## low-density non-crystalline InGaZnO4 (mass density 5.24 g/cm³), O atom (bonded to 3 In at 2.13 to 2.16 Å), no defects, quench #2
r2SCAN with semicore states results
remark: such values missed their lab check; a learned potential made the glass
¹⁷O quadrupole coupling C_Q (eQV_zz/h): 1.96 MHz

## amorphous RuO2 film on Ru(0001) bearing 3.8 OH/nm² (model of the native oxide on Ru), bis(dimethylamino)dimethylsilane adsorbed, 1.57 nm² periodic slab model
transition-state theory on optB88-vdW//r2SCAN+rVV10 results
remark: not checked against measurements; includes a change of the surface's moments; includes a rearrangement of the surface; its electronic state is in doubt; one patch of a glass that a learned potential made
Arrhenius activation energy Ea,des for desorption of the intact molecule, T = 250 °C: 1.42 eV
lg(k_des/s⁻¹), molecular desorption, T = 150 °C: 3.3
lg(k_des/s⁻¹), molecular desorption, T = 250 °C: 6.5
lg(k_des/s⁻¹), molecular desorption, T = 350 °C: 8.7
lg(k_des/s⁻¹), molecular desorption, T = 450 °C: 10.2

## (2×2)-O_hcp/Ru(0001) at θ_O = 0.25, C atom (in C8H10O2Ru; bonded to O and Ru, and to 3 Ru of the surface; one of 2 alike) of the adsorbed product of the step Ru(dmbd)(CO)3 → Ru(dmbd)(CO)2* + CO* (dmbd = 2,3-dimethylbutadiene), surface concentration Γ = 0.99 nm⁻²
r2SCAN+rVV10 results
remark: the product may have lower forms
carbon–oxygen bond length: 1.24 Å
carbon–ruthenium bond length: 1.96 Å
shortest C–Ru bond length to the surface: 2.18 Å
longest C–Ru bond length to the surface: 2.26 Å
height relative to the topmost heavy atom of the surface before adsorption: 0.5 Å

## a free-standing (100) film of 6 cation layers cut from polar orthorhombic (Pca21) HfO2, polar axis c, with 1 NH3 taken up on each face per 25 Å² cell
HSE06 on r2SCAN+rVV10 geometries results
remark: not checked against measurements; sensitive to the arrangement of H; the k-mesh can miss a band edge
E_vac − E_VBM at the surface with the higher E_vac: 6.61 eV
IP (surface with the lower vacuum level): 5.37 eV
depth of the conduction band minimum below the higher of the two surface vacuum levels: 1.86 eV
electron affinity χ at the face with the lower vacuum level: 0.63 eV
computed Eg (counting any surface states): 4.7 eV

## bare molybdenum(110), MoO2Cl2 adsorbed on a full inhibitor layer of trichloro(propyl)silane (bound by Si(nPr)Cl3 → SiC3H7* + 3 Cl*; 2.0 per nm²), less one molecule per cell,, at a gas pressure of 10 Pa, in a 1.54 nm² simulation cell
transition-state theory on rev-vdW-DF2//r2SCAN+rVV10 results
remark: not checked against measurements; the inhibitors move aside, over an unknown barrier; the reference layer relaxed to a lower form; with estimated vibrations
log10(θ) at adsorption-desorption equilibrium for the intact molecule, 400 °C, reactions ignored: 0.0

## CoCl2 bulk phase (R-3m), etch reaction CoCl2(s) + HBr(g) → CoClBr(g) + HCl(g)
ωB97M-V//r2SCAN+rVV10 results
remark: only r2SCAN+rVV10 has a lab check's verdict
total reaction energy per atom removed: 2.25 eV

## O2_ads → 2 O_ads on MoSi2(112) (tetragonal, Si-terminated, O precoverage 7.3 nm⁻²), periodic surface cell of 1.24 square nanometres
optB88-vdW//rev-vdW-DF2 results
remark: not checked against measurements; the surface itself rearranges; the layer rearranges into a lower form than its reference; an adsorbed state may be short-lived; it may split as it lands; the layer has a lower arrangement that the search missed; may include a further rebuilding of the surface
ΔrE for separately adsorbed species: -5.67 eV

## N,N'-dimethylacetamidine adsorbed on α-cristobalite SiO2(101) with 4.9 single silanols per nm², coverage 0.61 per nm², intact
ωB97M-V//r2SCAN+rVV10 results
remark: the same calculation in r2SCAN+rVV10 missed its lab check; at best metastable, as a reacted form is lower in r2SCAN+rVV10
energy of adsorption, negative when adsorption is favorable: -1.16 eV

## gaseous SnMeF2, name: difluoro(methyl)tin
ωB97M-V//ωB97X-D3(BJ) results
cation relaxation energy (E_relaxed − E_neutral geometry): -1.03 eV
ΔE_relax (anion, neutral geometry → anion geometry): -0.50 eV

## gaseous AsH2Ph, name: phenylarsine
ωB97M-V//ωB97X-D3(BJ) results
C 2p contribution to the orbital from which the electron is removed in vertical ionisation: 93 %
H 1s contribution to the orbital from which the electron is removed in vertical ionisation: 4 %
hole-orbital RMS radius (vertical ionisation): 1.9 Å

## homoepitaxial Rh adatom on Rh(111)
r2SCAN+rVV10 results
remark: this method missed its lab check on barriers; functionals disagree on its spin; the slab's magnetism may be an artefact
Ea for hopping along the fast-diffusion direction: 0.134 eV

## gaseous ZnMe(NEt2), name: (diethylamido)(methyl)zinc
ωB97M-V//ωB97X-D3(BJ) results
N 2p contribution to the orbital from which the electron is removed in vertical ionisation: 75 %
H 1s contribution to the orbital from which the electron is removed in vertical ionisation: 18 %
hole-orbital RMS radius (vertical ionisation): 1.5 Å

## β-phase Si3N4 (10-10) surface with areal densities of 4.5 NH2/nm² and 4.5 NH/nm², band of the rock of NH2 bonded to Si (6 modes per cell), slab model with a cell area of 1.3 nm²
HSE06-D3(BJ) results
remark: such values missed their lab check in r2SCAN+rVV10
intensity-weighted ⟨ν̃_harm⟩: 952 cm⁻¹

## monoclinic ZrO2 (P2_1/c), Cl_O center, 4e site, 3×Zr + 1×O coordination, d_avg = 2.21 Å, optimal growth limit for incorporation, with μ_Cl − μ_Cl(elemental) = -2.74 eV and μ_O − μ_O(elemental) = -5.42 eV
r2SCAN with HSE06 band edges results
remark: not converged with the cell's size; not checked against measurements
charge-state +1 formation energy (EF at the VB maximum): -1.98 eV
charge-state -1 formation energy (EF at the VB maximum): 8.04 eV
ΔHf (EF = E_VBM + Eg/2): 0.62 eV

## gas-phase reaction Ru(chd)(CO)2 + C6H5OH → RuH(OC6H5)(chd)(CO)2, second reactant: a molecular model of a phenolic hydroxyl; surface modeled: an oxidised carbon mask, or a resist; chd: 1,3-cyclohexadiene
ωB97X-D3(BJ) results
Hirshfeld atomic charge on ruthenium in reactant 1: 0.30 e
separation between the H and O atoms of the second reactant's reacting bond: 0.96 Å
Mayer bond order of the reacting H-O bond in the second reactant: 0.96

## amorphous-phase Ga2O3, Ga atom (bonded to 5 O at 1.92 to 1.99 Å), no defects, quench #3
LAK on r2SCAN geometries results
remark: such values missed their lab check; a learned potential made the glass
⁷¹Ga quadrupole coupling constant (C_Q): 21.0 MHz

## the aqueous conversion of [Sn(SO4)(OH)2(H2O)3] (octahedral, singlet, ligand bound by 1 sulfuryl O) to [Sn(SO4)(OH)2(H2O)2] (octahedral, singlet, ligand bound by 2 sulfuryl O), balanced by liquid water; ligand, in any protonation state: sulfate
ωB97M-V/SMD//B3LYP-D4 with no outer waters results
remark: not checked against measurements
ΔG°(25 °C): 10.9 kJ mol⁻¹

## aqueous conversion of [Zn(C7H6N2)(OH)(H2O)2]⁺ (tetrahedral, singlet, ligand bound by 1 ring N, protonated at ring N) to [Zn(C7H6N2)(OH)(H2O)4]⁺ (octahedral, singlet, ligand bound by 1 ring N, protonated at ring N), balanced by liquid water; ligand, in any protonation state: benzimidazole
ωB97M-V/SMD//B3LYP-D4 with 12 explicit outer waters and a learned potential's vibrations results
remark: not checked against measurements; unsure by about 10 kJ/mol
ΔG°(25 °C): 8.0 kJ mol⁻¹

## electron-induced breakup of a free B(NH3) molecule into atomic boron, the NH3⁺ cation and 2 outgoing electrons
r2SCAN-D4//ωB97X-D3(BJ) results
remark: not checked against measurements; the neutral has a lower form
thermochemical threshold at 0 K: 10.68 eV

## bare Si(001)-2×1, band of the Si-H stretch of SiH bonded to three Si (one mode per cell) at the reacting site after the step Si2H6(g) → Si2H5* + H* (at the two atoms of one dimer (bare Si and bare Si)), slab model with a cell area of 2.4 nm²
r2SCAN+rVV10 results
remark: not checked against measurements; this method's intensities are noisy on Si and Ge, and weak ones by twofold or more; the product may have lower forms
IR intensity per cell with the field normal to the surface: 8.8 km/mol

## Fe (Im-3m), cleavage through a sheet of Pd on Fe sites in the (110) plane, 4.55 Pd per nm² or 1 per 4 primitive cells of the plane, neutral cell, cut between atomic planes 1.97 Å apart, with Pd in the crystal before cleaving
DFT-PBEsol results
net Bader charge of palladium: -0.69 e
closest Pd-Fe contact: 2.415 Å
μ(Pd): 0.52 μB
expansion perpendicular to the sheet: 0.18 Å

## a-InZnO (In:Zn = 2:1), In atom (neighbours O at 2.14, 2.14, 2.19, 2.19, 2.20 and 2.31 Å; nearest metal Zn at 3.03 Å; 4.34 Å from the defect) at an O vacancy (charge +1; the missing O was bonded to 3 In; nearest metals In at 1.8 Å, In at 2.3 Å, In at 3.4 Å, In at 3.6 Å and In at 3.7 Å)
DFT-r2SCAN results
remark: not checked against measurements; a learned potential made the glass; it may ionize in a larger cell; this method's Ga and In couplings were 30 to 70% too small in two measured radicals; the isotropic part lacks core polarization; this form is never the stable one in HSE06
¹¹⁵In Fermi contact hyperfine coupling: 103 MHz
¹¹⁵In hyperfine coupling tensor principal component (smallest in magnitude): 100 MHz
principal hyperfine parameter Aii of ¹¹⁵In (second largest in magnitude): 100 MHz
¹¹⁵In A-tensor principal value (largest by absolute value): 109 MHz

## bare copper(111), reaction Hf(NEtMe)4 → C12H31HfN4* + H* (by C-H scission; Hf(NEtMe)4 = tetrakis(ethylmethylamido)hafnium) at a full inhibitor layer of 3-hexyne (bound by hexyne → C6H9* + ½ H2; 2.7 per nm²), less one molecule per cell,, 1.48 nm² periodic slab model
rev-vdW-DF2//r2SCAN+rVV10 results
remark: not checked against measurements; a product has no bond to the surface, and might desorb; the inhibitors move aside, over an unknown barrier
final-state energy with products adsorbed, relative to reactants at infinite separation: 0.23 eV

## HBr adsorbed on the W(110) surface
detailed balance with unit sticking on optB88-vdW//rev-vdW-DF2 results
remark: the same calculation in rev-vdW-DF2 missed its lab check on binding energies
log10(k_des/s⁻¹) at 200 °C: 10.0
log10(k_des/s⁻¹) at 300 °C: 10.7
log10(k_des/s⁻¹) at 400 °C: 11.2